Computed values

crystal & case & functional & remark & thermodynamic threshold energy at 0 K [eV] \\
\hline
gas-phase dissociative ionization e⁻ + GaMe3(thf) → GaMe2(thf)⁺ + CH3 + 2 e⁻ & thf: tetrahydrofuran & B2GP-PLYP-D3(BJ)//ωB97X-D3(BJ) & not checked against measurements & 7.88 \\
gas-phase dissociative ionization e⁻ + BMe2(NC4H8) → BMe2⁺ + NC4H8 + 2 e⁻ & ligand: pyrrolidino & B2GP-PLYP-D3(BJ)//ωB97X-D3(BJ) & not checked against measurements & 11.28 \\